- N on O's site in amorphous InGaZnO4 of low density (4.75 g/cm³), at an O site originally bonded to Ga at 1.83 Å, Ga at 1.85 Å, Zn at 1.90 Å: DFT-r2SCAN (remark: a learned potential made the glass; not checked against measurements, and a related check on crystals missed; the RPA puts such levels lower in energy; one site in one model; includes a lasting rearrangement of the glass; in a larger cell the conduction band may take its electrons) transition level below conduction band (+1/-1) 0.68 eV